crystal & system & theory & remark & shortest Cu–N interatomic distance involving the solute [Å] & shortest Cu–Si interatomic distance involving the solute [Å] & shortest Cu–Mo interatomic distance involving the solute [Å] & shortest Cu–Ti interatomic distance involving the solute [Å] & net Bader charge of the Cu solute [e] & Voronoi atomic volume of segregated Cu [Å^3] \\
\hline
copper on Si sites in the tetragonal MoSi$_2$(110) / N-terminated TiN(111) coincidence interface & most stable site, one solute atom per 0.71 nm², matched at 4:9 surface cells, rotated by 0.1°, TiN strained by 0.9% and 0.6% & DFT (r2SCAN) & an idealized interface, with no sites tried inside the TiN & 2.00 & 2.26 & 2.60 & 2.73 & 0.18 & 12.8 \\